Calculated properties

formula	space group	functional	remark	result
tetragonal K2HgSe2	I4/mmm	r2SCAN+rVV10 with independent particles and HSE06's gap, where absorption reaches 1 per μm	by direct transitions alone, 0.61 eV above the indirect gap	E(α = 1 μm⁻¹) 3.10 eV
orthorhombic RbDy2CuSe4	Cmcm	PBEsol, harmonic	-	maximum phonon frequency (PBEsol) 214 cm-1; most negative imaginary-mode wavenumber calculated with the PBEsol functional (0 if none) 0 cm-1; lowest non-acoustic phonon frequency at Γ using the PBEsol functional (negative values denote imaginary modes) 26 cm-1; Cu-projected mean phonon frequency from PBEsol 123 cm-1; single-axis r.m.s. vibration amplitude of copper at 298 K calculated with the PBEsol functional 0.119 Å; single-axis r.m.s. vibration amplitude of copper at 0 K calculated with the PBEsol functional 0.0513 Å
CuGeSiP3	Cc	r2SCAN+rVV10, averaged at 300 K	-	avg. m_h* 0.34 m0
cubic LiRh3H8	Pm-3m	PBEsol	-	formation energy per atom -0.20 eV atom⁻¹
orthorhombic Na3TbHg2Pb2	Fmmm	r2SCAN	-	volume 25.9 A^3/atom
calcite-type InBO3	R-3c	HSE06, on the structure from r2SCAN	-	optical dielectric constant ε_∞ calculated with HSE06 3.30
rhombohedral Tl2CaO2	R-3m	r2SCAN+rVV10	-	volume 18.9 A^3/atom
tetragonal RhCuH	P4/mmm	linear response in PBEsol	-	electron-phonon coupling constant 0.34
rhombohedral Ca2Pd3Ge	R-3m	PBEsol	-	phonon contribution to the resistivity at T = 300 K along the best-conducting axis 8.09 uOhm cm; maximum-to-minimum directional resistivity ratio 2.22; phonon-limited electrical resistivity at 77 K from the Ziman formula 2.23 uOhm cm; phonon-limited TCR at 300 K 0.35 % per K; Drude relaxation time at 300 K 21.0 fs; Drude plasma frequency ω_p from PBEsol 4.27 eV
Pr2BiN	P4/nmm	PBEsol, Reuss's bound at 300 K	-	Reuss lower bound on the bulk modulus at T = 300 K from GGA-PBEsol 62 GPa
Nb2CP MAX phase	-	r2SCAN+rVV10, from the Fermi surface	-	mean plasma energy ħω_p 5.21 eV
AcGeS	P4/nmm	r2SCAN+rVV10	-	magnetic moment per atom 0.00 Bohr magnetons per atom